## PrLuSe3 (Cmcm)
DFT-PBEsol results
magnetic moment per atom: 0.40 μB per atom